Calculated properties

Q: What does binary-encounter-Bethe (BEB) theory on Hartree-Fock orbitals with an ωB97M-V threshold give for gaseous InF3(OMe2) (name: (dimethyl ether)trifluoroindium) (remark: not checked against measurements)?
A: The total electron-impact ionization cross section at 15 eV is 0.187 Å², the total electron-impact ionization cross section at 20 eV is 1.86 Å², the total electron-impact ionization cross section at 30 eV is 5.66 Å², the total electron-impact ionization cross section at 50 eV is 10.0 Å², the total electron-impact ionization cross section at 70 eV is 11.8 Å² and the total electron-impact ionization cross section at 100 eV is 12.5 Å².